DFT results

| Formula | Symmetry | Theory | Formation energy from the elements [eV atom⁻¹] |
|---|---|---|---|
| Ag2InGe | P2_1/m | r2SCAN | -0.01 |